{"compound": "cubic RuIr₇", "space_group": "Fm3̄m", "method": "DFT (r2SCAN)", "volume [Å³ per atom]": 14.1}
{"compound": "triclinic Y₂As₄O₉", "space_group": "P1̄", "method": "r²SCAN shifted to the HSE06 gap", "onset of direct absorption at 1 per μm [eV]": 4.55, "calculated onset above band gap [eV]": 0.17, "onset of direct absorption at 10 per μm [eV]": 5.04, "direct absorption at 589 nm [per μm]": 0.00, "efficiency of an ideal solar cell 0.5 μm thick by direct absorption [%]": 0.0}